Calculated properties

Calculations on triclinic NbPtS2SeTe (P1) (P1 order with 60% unlike pairs) with PET-OMAD-S (machine-learned potential) (remark: doubtful: it includes the strain energy of another functional's geometry) yield a relative energy vs. the P1 ordering with 80% heteroatomic pairs of 1.328 meV/atom.